With r2SCAN+rVV10, we obtain for wz-Al0.67Sc0.33N with Ge and compensating vacancies on 18.8% and 6.25% of the cation lattice sites, respectively (unstressed, one Al20Sc16Ge9N48 SQS, +P to −P along the lowest unconstrained path located, 48 f.u. switched) a volume per cation site at the transition state of 23.39 Å³, a ratio of lattice constants c/a at the transition state of 1.483 and a computed energy gap (at the transition state) of 2.70 eV.
With rev-vdW-DF2 on r2SCAN+rVV10 geometries, we obtain for one aluminum atom on a free-standing graphene sheet with a double-vacancy defect (remark: not checked against measurements; leaving the opening costs more) a barrier to cross the sheet from its most stable binding site of 3.07 eV.
Calculations on the reaction O-H* + MoF6 → O-MoF5* + HF at a full inhibitor layer of bis(dimethylamino)dimethylsilane (bound by SiMe2(NMe2)2 + H* → SiC4H12N* + C2H7N; 1.8 per nm²) on a-Al2O3 with a surface OH coverage of 7.2 per nm² (1.11 nm² periodic slab model) with rev-vdW-DF2//r2SCAN+rVV10 (remark: not checked against measurements; one patch of a glass that a learned potential made; the slab has a lower form) yield a reaction energy with the products still adsorbed, referenced to the separated reactants of -1.62 eV and a reaction energy including product desorption, relative to the separated reactants of -0.95 eV.
Calculations on gaseous SnH2(NMe2)2⁻ (doublet, anion of: bis(dimethylamido)dihydridotin) with ωB97X-D3(BJ) (remark: the ion is at best metastable) yield an E_ZPE of 4.713 eV.
With RPBE at r2SCAN's lattice, we obtain for a C–C defect pair (C_{Si}–C_{Si}) in β-Si3N4 (charge -4, C1 but nearly Cs symmetry, local vibrational mode: the highest of 5 found about its light atoms, an asymmetric N-C-C stretch) (remark: the structure may be metastable in r2SCAN; further local modes may be missing) a ν_harm of 2173 cm⁻¹.
With PBEsol on rescaled r2SCAN geometries, we obtain for a suspended 0.56 nm diameter [100]-oriented nanowire of MoSi2 (I4/mmm) (6 atoms per unit cell, composition Mo2Si4) (remark: this method missed its lab check on elements' work functions; partly reconstructed from the ideal cut) a work function Φ of 4.29 eV.
Calculations on BHF on Rh(211) with RPBE//rev-vdW-DF2 (remark: the same calculation in rev-vdW-DF2 missed its lab check; some starts fell apart, so it may be short-lived) yield a ΔE_f (vs. BH3(g), HF(g), H2(g)) of -1.96 eV.
Calculations on Co_5/SiO2(101) (α-cristobalite, 4.9 Si-CH3 nm⁻²) with r2SCAN+rVV10 (remark: this method missed its lab check; reactions weren't searched for, so a lower one may exist) yield an energy difference E(surface bonds broken) − E(lowest intact form) of -0.92 eV.
Calculations on GaEt3 adsorbed on Ru(0001), with a quarter layer of O in hcp hollows (2×2) (coverage 0.99 per nm², reacted: split into GaC4H10 (on Ru) and C2H5 (on Ru), 1 Ga-C bond opened) with r2SCAN+rVV10 (remark: not checked against measurements; other products may be lower) yield an E_ads for reactive adsorption from the gas phase (negative if exothermic) of -2.53 eV.
With HSE06 (partly with r2SCAN force constants) + T-matrix and Boltzmann transport, we obtain for a K-for-Ga substitution in wurtzite GaN (P63mc) (-2 charge state, excluding phonon scattering by free carriers, isotropic average) (remark: the same calculation in r2SCAN missed its lab check on dopants that give free carriers; the defect's scattering is probably a little low) a critical defect density n_c for a 10% loss of lattice thermal conductivity (LTC) at room temperature of 4.3e+18 per cm³ and a critical defect density n_c for a 50% loss of lattice thermal conductivity (LTC) at room temperature of 6.1e+19 per cm³.
With LAK on r2SCAN geometries, we obtain for a Ga atom (bonded to 4 O at 1.79 to 1.88 Å) in amorphous 4:2:3 indium-gallium-zinc oxide (no defects, quench #2) (remark: such values missed their lab check; a learned potential made the glass) a ⁷¹Ga quadrupole coupling C_Q (eQV_zz/h) of -19.0 MHz.
Calculations on an O atom (neighbours Zn at 1.93 Å (which has 4 O), In at 2.02 Å (4 O), In at 2.19 Å (5 O); 3.36 Å from the defect) at an O vacancy (charge +1; the missing O was bonded to 2 In and 1 Ga; nearest metals Ga at 1.8 Å, In at 2.1 Å, Zn at 3.3 Å, In at 3.5 Å and In at 3.7 Å) in amorphous InGaZnO4 of low density (4.75 g/cm³) with r2SCAN (remark: a learned potential made the glass; this form is never the stable one in HSE06) yield a s-projected atomic spin population (PAW sphere) of 0.003 electrons and a n_p↑ − n_p↓ within the atomic PAW sphere of 0.063 electrons.
Calculations on the electron-induced cleavage of a free IrH(PF3) molecule into neutral IrH, the PF3⁺ fragment ion and 2 outgoing electrons with ωB97M-V//ωB97X-D3(BJ) (remark: not checked against measurements; unsure, as CCSD(T) disagrees; includes a large, rough spin-orbit shift) yield a thermochemical threshold at 0 K of 13.43 eV.
Calculations on C2H3N3 binding to [Ru(C2H3N3)(H2O)5]³⁺ in water (giving [Ru(C2H3N3)2(H2O)4]³⁺ + H2O) (ligand, in any protonation state: 1,2,4-triazole) with ωB97M-V/C-PCM//B3LYP-D4 with no outer waters (remark: the same calculation in ωB97M-V/SMD missed its lab check) yield a log10 K_assoc at T = 25 °C of 12.3.
Calculations on a free-standing (111) film of 4 cation layers cut from polar orthorhombic (Pca21) HfO2 (polar axis c, bare) with r2SCAN+rVV10 (remark: not checked against measurements) yield an interlayer spacing between cation layers 1 and 2 (numbered from the positively polarized surface) of 2.945 angstrom, an interlayer spacing between cation layers 2 and 3 (numbered from the positively polarized surface) of 2.955 angstrom and an interlayer spacing between cation layers 3 and 4 (numbered from the positively polarized surface) of 2.942 angstrom.
Calculations on gaseous Co(SiH3)(CO)2 (name: dicarbonyl(silyl)cobalt) with PBE0-D3(BJ)//ωB97X-D3(BJ) (remark: a ground state's spin is unsure) yield a ΔE(triplet → singlet) excluding zero-point energy of 0.23 eV.
Calculations on a near-interface Si dangling bond with three O back-bonds at SiO2/Si-strained Si0.5Ge0.5(001) (3.6 Å into the amorphous SiO2 from interface 2, total charge 0, reaction: Si• + H2O → Si-OH + H) with LC-ωPBE (remark: one path at one site in one model; an end point may not be fully relaxed; more than one step, with one saddle converged; the path dips below its end; not checked against measurements) yield a reverse barrier of 1.07 eV.
With ωB97M-V/SMD//B3LYP-D4 with 12 explicit outer waters, we obtain for the aqueous half-reaction [Co(C2H3O2)(H2O)5]²⁺ + e⁻ ⇌ [Co(C2H3O2)(H2O)5]⁺ (ligand, in any protonation state: acetate) (remark: the method's mean absolute error on like measurements is 0.19 V) a standard reduction potential E° versus the standard hydrogen electrode of 1.72 V.
With HSE06 on r2SCAN geometries, we obtain for a Ga atom (neighbours O at 1.82, 1.84, 1.88 and 1.89 Å; nearest metal Zn at 3.06 Å; 4.66 Å from the defect) at an O vacancy (charge +1; the missing O was bonded to 2 Ga and 2 Zn; nearest metals Ga at 1.8 Å, Ga at 2.0 Å, Zn at 2.5 Å, Zn at 2.5 Å and Zn at 2.8 Å) in amorphous oxide of Ga and Zn in the atomic ratio 2:1 (remark: a learned potential made the glass; this form is never the stable one in HSE06) a s-projected atomic spin population (PAW sphere) of 0.001 electrons, a n_p↑ − n_p↓ within the atomic PAW sphere of 0.001 electrons and a d component of the site-projected spin magnetisation (PAW sphere) of 0.000 electrons.
Calculations on ZrO2:Y (Pca2₁, 6.25% cation-site substitution, 1.56% of O sites vacant for charge balance) (lattice-matched to the polar phase's (111) plane under -3% biaxial strain, own minimum-energy orientation, cation disorder from a single Zr30Y2O63 SQS) with r2SCAN (remark: not checked against measurements) yield a shortest axis of the pseudocubic unit cell of 5.053 angstrom, a middle pseudocubic lattice parameter of 5.090 angstrom and a longest edge of the pseudocubic cell of 5.222 angstrom.
Calculations on gaseous 1,4-C6H4F2 (name: 1,4-difluorobenzene) with r2SCAN-D4//ωB97X-D3(BJ) yield a first adiabatic ionization energy of 8.83 eV.
With RPBE//rev-vdW-DF2, we obtain for a layer of Co adatoms on the Co/Si-terminated (110) surface of CoSi2 (periodic surface cell of 1.21 square nanometres) (remark: not checked against measurements; the surface itself rearranges; lies above a mixture of thinner and denser layers in rev-vdW-DF2; may be far too high, as forms that rebuild the surface were set aside) an adsorbate formation energy averaged over the layer, 19.8 nm⁻², taking Co(s) as the zero of energy for Co of 0.16 eV.
With r2SCAN ΔSCF, we obtain for N on Si's site in diamond cubic Si (Fd-3m) (charge -1, atom: Si with 3 Si at 2.32 to 2.33 Å, 3.1 Å from the defect) (remark: such values missed their lab check; one k-point can split like atoms by about 0.3 eV; the frozen core may make Si's shifts 10 to 20% too large) a Si 2p core-level shift (CLS) referenced to the ideal bulk crystal of -1.36 eV, an initial-state contribution to the Si 2p core-level shift relative to the perfect crystal of -1.05 eV and a final-state contribution to the Si 2p core-level shift relative to the perfect crystal of -0.31 eV.
With LC-ωPBE-D3(BJ)/SMD//B3LYP-D4 with no outer waters and a literature proton hydration energy, we obtain for the acid dissociation equilibrium H2SO3 ⇌ H⁺ + HSO3⁻ in aqueous solution (ligand, in any protonation state: sulfite) (remark: the same calculation in ωB97M-V/SMD missed its lab check; the method's mean absolute error on like measurements is 3.8 log units) an acid dissociation exponent at 25 °C of 0.0.
With a collision-limit estimate on r2SCAN-D4//PBE0-D3(BJ), we obtain for the gas-phase reaction Fe(acac)2 → Fe(acac) + acac (acac: acetylacetonato) (remark: not checked against measurements; a ground state's spin is unsure) an upper-bound log10 k(p→∞) at 200 °C, with k in s⁻¹ of -33.4, an upper-bound log10 k(p→∞) at 300 °C, with k in s⁻¹ of -24.0 and an upper-bound log10 k(p→∞) at 400 °C, with k in s⁻¹ of -17.3.
Calculations on Ni(CO)4* dissociation to Ni(CO)3* + CO* on Si-precovered NiSi(111) (Ni/Si termination, 5.2 Si adatoms nm⁻²) (periodic surface cell of 1.16 square nanometres) with harmonic transition-state theory on r2SCAN+rVV10//rev-vdW-DF2 (remark: the same calculation in rev-vdW-DF2 missed its lab check on clean surfaces' barriers; the barrier may be far too high, as the top wasn't joined to the reactant; no saddle, as the path falls straight to the products) yield a log10 of the backward rate constant in site⁻¹ s⁻¹ at 300 °C and unit coverages of 0.9 and a log10 of the reactive sticking coefficient at 300 °C of -1.4.
With DD-r2SCAN, we obtain for a Pt interstitial in 4H-SiC (spin state with total moment 0 μB for defect charge +2 and 1 μB for defect charge +1) a (2+/+) defect level above the top of the valence band of 0.74 eV and a (2+/+) defect level below the bottom of the conduction band of 2.76 eV.
Calculations on the gas-phase reaction GeH2(C2H4) → GeH2 + C2H4 with a collision-limit estimate on ωB97M(2)//PBE0-D3(BJ) (remark: not checked against measurements) yield an upper-bound log10 k(p→∞) at 200 °C, with k in s⁻¹ of 9.2, an upper-bound log10 k(p→∞) at 300 °C, with k in s⁻¹ of 10.5 and an upper-bound log10 k(p→∞) at 400 °C, with k in s⁻¹ of 11.4.
Calculations on Hf0.5Zr0.5O2:Mg (Pca2₁, 3.12% cation-site substitution, 1.56% of O sites vacant for charge balance) ((001) film, +2% biaxial strain, Zr16Hf15MgO63 SQS cell, homogeneous polarization switching with polar and spacer layers interchanged) with r2SCAN (remark: the same calculation in r2SCAN+rVV10 missed its lab check; real films switch at far lower fields) yield a forward intrinsic coercive field (maximum-slope estimate from the switching path) of 35.6 MV/cm and an intrinsic coercive field from the maximum slope of the switching path, backward of 25.3 MV/cm.
Calculations on the recoil ejection of Al from the surface of bare NiAl(110) slab (kick along the outward normal to the Al atom, which has 6 Al-Ni and 4 Al-Al bonds to the surface and is outermost, 0.92 nm² cell at 0 K, one trajectory after a recoil of 6.623 eV) with r2SCAN molecular dynamics yield a surface-normal KE of Al (t = 72.89 fs) of 1.40 eV and a surface-normal KE of Al (t = 87.97 fs) of 1.05 eV.
Calculations on gaseous Mo(CO)(CNMe) (name: carbonyl(methyl isocyanide)molybdenum) with binary-encounter-Bethe (BEB) theory on Hartree-Fock orbitals with an ωB97M-V threshold (remark: not checked against measurements; Hartree-Fock's electronic state may differ from DFT's; a ground state's spin is unsure) yield a 8 eV total electron ionisation (EI) cross-section of 0.450 Å², a 10 eV total electron ionisation (EI) cross-section of 1.31 Å², a 12 eV total electron ionisation (EI) cross-section of 2.33 Å², a 15 eV total electron ionisation (EI) cross-section of 3.93 Å², a 20 eV total electron ionisation (EI) cross-section of 6.95 Å² and a 30 eV total electron ionisation (EI) cross-section of 11.3 Å².
With TASK, we obtain for oxygen vacancy near the a-Al2O3/a-SiO2 interface (a-Al2O3 side of interface 1, d = 2.1 Å) (remark: one site in one model; an unsure charge correction; a lower structure may be missing; the same calculation in HSE06 missed its lab check) a defect level (+2/0) above E_V of a-Al2O3 of 3.24 eV.